When the gas-phase reaction AsH2(SH) → AsH2 + SH is calculated with a collision-limit estimate on CCSD(T)//PBE0-D3(BJ) (remark: not checked against measurements), the log10 of an upper bound on the high-pressure rate constant in s⁻¹ at 200 °C is -10.1, the log10 of an upper bound on the high-pressure rate constant in s⁻¹ at 300 °C is -5.3 and the log10 of an upper bound on the high-pressure rate constant in s⁻¹ at 400 °C is -2.0.

We ran r2SCAN+rVV10 on a Cl atom (in Cl3Hf; bonded to Hf; accepting an H bond from O; one of 3 alike) of the adsorbed product of the step O-H* + HfCl4 → O-HfCl3* + HCl on hydroxylated rutile SnO2(110), with 4.7 terminal OH and 4.7 bridging OH per nm² (at a coverage of 0.78/nm²) (remark: the product may have lower forms) and found that its Cl-Hf bond distance is 2.44 Å, its H···acceptor distance of the hydrogen bond accepted from O is 2.10 Å and its height relative to the topmost heavy atom of the surface before adsorption is 2.2 Å.

We ran r2SCAN on r2SCAN+rVV10 geometries on a C atom (in C2F3O2; bonded to 3 F and C) of reacted CF3COOH (split into C2F3O2 (on Ti) and H (on N)) on clean TiN(100) (at a coverage of 0.86/nm²) (remark: other products may be lower; a charge-transfer final state, so the main line may lie higher) and found that its C Bader charge (core-hole state, incl. hole charge) is 0.81 e and its adsorbate Bader electron gain in the core-hole state (overstates charge transfer) is 0.83.

When the fifth transition state in the aqueous cleavage of the Si-O bond of Si(OH)F2-OSiH3 (a cluster model of SiO2) by two HF (3 further explicit waters, etchant at 1 mol/L, its parts already together, associative path; at this point: H transfer) is calculated with ωB97M-V/SMD//B3LYP-D4, the Si-O WBO (bond to leaving group) is 0.46, the q_IAO(central Si) is 1.99 e and the net atomic charge of the leaving O from IAO population analysis is -0.91 e.

We ran r2SCAN+rVV10 on the reaction Sn (second layer) + Ge (top layer) → Sn (top layer) + Ge (second layer) (direct exchange between the top two layers; the two bonded atoms swap places directly, with no adatom or vacancy to help) on clean germanium-terminated silicon (001) surface, 2×1 (A = 2.36 nm² per surface cell) (remark: not checked against measurements; a bare dimer is flat rather than buckled in some state) and found that its activation energy Ea is 1.20 eV, its reverse reaction barrier is 1.47 eV and its overall activation energy, largest rise from any state to a later one is 1.20 eV.

We ran r2SCAN+rVV10//rev-vdW-DF2 on F adlayer on the mixed Hf/N-terminated HfN(100) surface (in-plane cell area 1.03 nm²) (remark: not checked against measurements; the program warned about an electronic state) and found that its mean reaction energy per adsorbate for forming the adlayer from F2(g), at 1.0 nm⁻² is -5.54 eV, its mean reaction energy per adsorbate for forming the adlayer from F2(g), at 3.9 nm⁻² is -5.49 eV, its mean reaction energy per adsorbate for forming the adlayer from F2(g), at 5.8 nm⁻² is -5.39 eV, its mean reaction energy per adsorbate for forming the adlayer from F2(g), at 7.8 nm⁻² is -5.32 eV, its mean reaction energy per adsorbate for forming the adlayer from F2(g), at 9.7 nm⁻² is -5.25 eV and its mean reaction energy per adsorbate for forming the adlayer from F2(g), at 11.7 nm⁻² is -5.10 eV.

We ran ωB97M-V//ωB97X-D3(BJ) on the gas-phase dissociation CF3C≡CF⁺ → CF3⁺ + C2F (parent molecule: tetrafluoropropyne) (remark: not checked against measurements) and found that its dissociation energy at 0 K is 2.79 eV.

We ran HSE06 on r2SCAN geometries on an O atom (bonded to 3 In at 2.06 to 2.17 Å) in amorphous In2O3 (defect-free, quenched sample 3) (remark: such values missed their lab check; a learned potential made the glass) and found that its nuclear quadrupole coupling constant C_Q of ¹⁷O is 2.76 MHz.

We ran scalar-relativistic PBE0 on a pair of neutral Mn and Te atoms in vacuum (lowest-lying state found, measured from the free-atom dissociation limit) (remark: not checked against measurements) and found that its interaction energy ΔE_int at 1.3 Å is 46.64 eV, its interaction energy ΔE_int at 1.4 Å is 30.48 eV, its interaction energy ΔE_int at 1.5 Å is 19.59 eV, its interaction energy ΔE_int at 1.6 Å is 11.99 eV, its interaction energy ΔE_int at 1.8 Å is 3.337 eV and its interaction energy ΔE_int at 2 Å is -0.485 eV.

When the gas-phase reaction ZnH(NHtBu) → ZnH + NHtBu is calculated with a collision-limit estimate on ωB97M-V//PBE0-D3(BJ) (remark: not checked against measurements), the log10 of an upper bound on the high-pressure rate constant in s⁻¹ at 200 °C is -18.2, the log10 of an upper bound on the high-pressure rate constant in s⁻¹ at 300 °C is -11.9 and the log10 of an upper bound on the high-pressure rate constant in s⁻¹ at 400 °C is -7.5.

We ran r2SCAN+rVV10 on the reaction SiH2Cl2(g) → SiHCl2* + H* (dissociative adsorption) at the two atoms of one dimer (bare Si and bare Si) on clean Si0.5Ge0.5(001)-(2×1) (A = 2.46 nm² per surface cell) (remark: one random arrangement of the alloy) and found that its Si-Si internuclear distance across the new bond in the optimized product structure is 2.32 Å and its H-Si internuclear distance across the new bond in the optimized product structure is 1.49 Å.

We ran r2SCAN + spin-orbit coupling on delta-Pd2Al3 [P-3m1] (remark: not checked against measurements) and found that its resistivity–mean free path product for transport along a, constant-λ approximation is 13.0 ×10⁻¹⁶ Ω m², its ρλ along the c axis at constant λ is 20.2 ×10⁻¹⁶ Ω m² and its (ρ₀λ)_avg, average over transport directions, constant mean free path is 14.7 ×10⁻¹⁶ Ω m².

When an iridium substitutional on aluminum in sapphire (aluminum oxide) (net magnetization 1 μB (q = -1), 2 μB (q = -2)) is calculated with DD-r2SCAN (remark: one charge is never the lowest (negative U); the spin is unsure), the mass-weighted lattice relaxation ΔQ between the -1 and -2 charge states is 2.98 amu^½ Å and the max. atomic displacement, -1/-2 is 0.17 Å.

We ran harmonic transition-state theory on optB88-vdW//rev-vdW-DF2 on the reaction Rh(acac)(cod)* + H* → Rh(cod)* + Hacac* on Rh(111) precovered with 10.2 H per nm² (1.57 nm² cell, Hacac: acetylacetone (enol), acac: acetylacetonate, cod: 1,5-cyclooctadiene) (remark: the same calculation in rev-vdW-DF2 missed its lab check on clean surfaces' barriers; the barrier may be too low, as DFT didn't follow the whole path; DFT didn't follow the whole path; may be too fast, as any rise to the separated fragments isn't counted) and found that its log10 of the site-normalized forward rate constant in s⁻¹ at unit coverages, 200 °C is 1.6, its log10 of the site-normalized forward rate constant in s⁻¹ at unit coverages, 300 °C is 3.8 and its log10 of the site-normalized forward rate constant in s⁻¹ at unit coverages, 400 °C is 5.5.

We ran RPBE ΔSCF on r2SCAN+rVV10 geometries on a Cl atom (bonded to Hf, and to Ru of the surface; one of 3 alike) of intact adsorbed HfCl4 on adsorbate-free Ru(0001) (at a coverage of 0.99/nm²) (remark: its lab check passed, but had no case like this) and found that its BE(Cl 2p3/2) relative to the Fermi edge with single-line experimental calibration is 198.60 eV.

We ran scalar-relativistic PBE0 on an isolated pair of neutral Cl and Te atoms (lowest electronic state found, relative to the separate atoms) (remark: not checked against measurements) and found that its interaction energy ΔE_int at 1.2 Å is 70.83 eV, its interaction energy ΔE_int at 1.3 Å is 46.74 eV, its interaction energy ΔE_int at 1.4 Å is 29.90 eV, its interaction energy ΔE_int at 1.5 Å is 18.32 eV, its interaction energy ΔE_int at 1.6 Å is 10.50 eV and its interaction energy ΔE_int at 1.8 Å is 1.913 eV.

When Zr(NO3)(OH)(H2O)5²⁺ (aq) (dodecahedral, singlet, ligand bound by 2 O; ligand, in any protonation state: nitrate) is calculated with B3LYP-D4/C-PCM with 12 explicit outer waters, the average Zr–O(ligand) bond length is 2.364 Å, the mean Zr–OH bond distance is 2.048 Å, the mean Zr–O(water) bond distance is 2.224 Å, the hydrogen-bond number NHB (donor: solute, acceptor: outer waters) is 10 and the H-bond count with outer waters (solute as acceptor) is 2.

We ran rev-vdW-DF2 on SiClCH3 on Ni-terminated δ-Ni2Si(100), axes b < a < c (remark: some starts fell apart, so it may be short-lived) and found that its total net Bader charge summed over the adsorbate atoms is 0.18 e, its work function change upon adsorption at one adsorbate per 1.05 nm² is -0.15 eV and its highest harmonic vibrational frequency of the adsorbate is 3030 1/cm.

When monoclinic Hf0.5Zr0.5O2 (P21/c) (Hf16Zr16O64 SQS supercell, one configuration, matched to the polar phase's (001) plane at -1% biaxial strain, own lowest-energy orientation) is calculated with r2SCAN+rVV10 (remark: not checked against measurements), the ΔE relative to the polar Pca2_1 film is -31.8 meV per formula unit.

We ran r2SCAN + T-matrix and Boltzmann transport on an antimony substitutional on gallium in rhombohedral indium gallium zinc oxide [R3m, rhombohedral] (ordered cell, q = +2, no phonon-electron scattering, n_def = 1e20 cm⁻³, isotropic average) (remark: this method missed its lab check on dopants that give free carriers; the defect's scattering is probably a little low; the real, disordered material conducts heat much less well) and found that its κ_lat(200 K) is 36.0 W m⁻¹ K⁻¹, its κ_lat(400 K) is 15.7 W m⁻¹ K⁻¹ and its κ_lat(600 K) is 10.2 W m⁻¹ K⁻¹.

When the band of the scissor of NH2 bonded to Si (mixed with the antisymmetric deformation of CH3 bonded to N; one mode per cell) at the reacting site after the step N-H* + SiMe2(NMe2)2 → N-SiMe2(NMe2)* + HNMe2 on β-Si3N4(0001) with 6.0 NH2/nm² and 6.0 NH/nm² (in-plane cell area of 1.5 nm²) is calculated with r2SCAN+rVV10 (remark: the product may have lower forms), the relative contribution of the named vibration to the band is 68 %.

When F adsorbed on Si(100)-(2×1):Cl, one Cl per dimer atom (surface coverage 0.85 /nm²) is calculated with rev-vdW-DF2//r2SCAN+rVV10 (remark: not checked against measurements; a bond of the surface opens), the adsorption energy (negative if bound) is -3.86 eV and the adsorption energy per half F2 molecule consumed, free F2 as reference is -2.69 eV.

When a tellurium substitutional on oxygen in baddeleyite (zirconium dioxide) (oxygen site having 3 zirconium neighbours, mean distance 2.09 Å, excess of spin-up over spin-down worth 0 μB at charge +2 and 1 μB at charge +1, charge +1 relaxed to a metastable form) is calculated with DD-r2SCAN (remark: it has rearranged away from the named sites; one charge is never the lowest (negative U)), the (2+/+) thermodynamic transition level above the valence band edge is 3.66 eV and the (2+/+) thermodynamic transition level below the conduction band edge is 2.35 eV.

When CH3I adsorbate on Ru/Si-terminated RuSi(110) in the CsCl structure is calculated with optB88-vdW//rev-vdW-DF2 (remark: the same calculation in rev-vdW-DF2 missed its lab check), the adsorption energy E_ads (negative = bound) is -0.84 eV and the energy of formation from CH4(g), HI(g) and H2(g) is -0.20 eV.

We ran r²SCAN on an In atom (bonded to 6 O; 3.12 Å from the defect) at interstitial H (charge +1; as a hydroxyl; nearest metals In at 2.5 Å, Zn at 2.6 Å, In at 2.8 Å, In at 2.8 Å and Zn at 2.8 Å) in a-In–Ga–Zn–O with cation ratio In:Ga:Zn = 3:1:1 (remark: not checked against measurements; a learned potential made the glass; includes a lasting rearrangement of the glass; without the cell's charged background, about 0.2 eV higher per unit of positive charge; with the core hole its sign may differ) and found that its initial-state contribution to the In 1s binding energy shift from the average over In atoms in the defect-free film is -0.11 eV and its initial-state In 1s core-level binding energy shift relative to the same atom in the defect-free structure is -0.09 eV.

We ran LDA on r2SCAN+rVV10 geometries on a freestanding (101)-oriented tetragonal Hf0.5Zr0.5O2 (P42/nmc) thin film with a thickness of 6 cation layers (indexed on a 3.6 × 3.6 × 5.2 Å cell, Hf and Zr in alternate planes, bare, doped with 2 N for O and 1 O vacancy per 45 Å² cell, dopants in the middle layers) (remark: not checked against measurements; the doped film is only metastable) and found that its nitrogen incorporation energy with uptake of NH3 and release of H2O is 2.912 eV per N and its vacuum-level step change abs(ΔE_vac(doped) − ΔE_vac(undoped)) is 0.44 eV.

When an O atom (bonded to 3 Ga; to 4 Ga without the defect; 2.64 Å from the defect) at an O vacancy holding two H (charge +2; as one H on metal and a hydroxyl; the missing O was bonded to 3 Ga; nearest metals Ga at 1.8 Å, Ga at 2.4 Å, Ga at 2.8 Å, Ga at 2.9 Å and Ga at 3.1 Å) in a-In–Ga–Zn–O with cation ratio In:Ga:Zn = 1:4:1 is calculated with r²SCAN (remark: such values missed their lab check; a learned potential made the glass), the nuclear quadrupole coupling constant C_Q of ¹⁷O is -2.56 MHz and the quadrupolar asymmetry parameter ηQ is 0.82.

When decomposition of adsorbed CH2CH to adsorbed CH2 and adsorbed CH on Al/Ni-terminated NiAl(110) is calculated with r2SCAN+rVV10//rev-vdW-DF2 (remark: not checked against measurements), the ΔE_rxn (species adsorbed separately) is 0.48 eV.

We ran ωB97M-V//r2SCAN+rVV10 on tricarbonyl(cycloheptatriene)molybdenum adsorbed on a full inhibitor layer of trimethoxy(propyl)silane (bound by Si(nPr)(OMe)3 + H* → SiC5H13O2* + CH4O; 2.8 per nm²) on a-SiO2 with a surface OH coverage of 4.1 per nm² (A = 1.45 nm² per cell) (remark: not checked against measurements; one patch of a glass that a learned potential made; the slab has a lower form) and found that its energy of molecular adsorption, with negative values meaning bound is -0.65 eV.

When aqueous Si-O scission with H2PO4⁻ as the etching species (Si(OSiH3)3-OH cluster for SiO2) (with 3 extra explicit water molecules and 1 M etchant, via an associative route) is calculated with LC-ωPBE-D3(BJ)/SMD//B3LYP-D4 (remark: this method missed its lab check; the change with temperature is unreliable), the log10 of the reaction rate per bond in 1/s from the Eyring equation at 80 °C with 1 M etchant is 4.2 and the log10 of the reaction rate per bond in 1/s from the Eyring equation at 160 °C with 1 M etchant is 3.8.

When the reaction BCl3 → BCl2* + Cl* on a-HfO2 with a surface OH coverage of 6.7 per nm² (A = 1.19 nm² per cell) is calculated with r2SCAN+rVV10 (remark: not checked against measurements; one patch of a glass that a learned potential made; other bonds change too), the reaction energy before product desorption, relative to the separated reactants is -2.19 eV.

When an O vacancy holding two H in amorphous In-Zn oxide (In:Zn = 1:3) is calculated with HSE06 (relaxed in HSE06) (remark: a learned potential made the glass; not checked against measurements; the RPA puts such levels lower in energy), the site-to-site standard deviation of the +2/0 thermodynamic transition level is 0.18 eV and the site-to-site variation (standard deviation) of the +2/0 level, after any energetically favourable hop at each charge is 0.10 eV.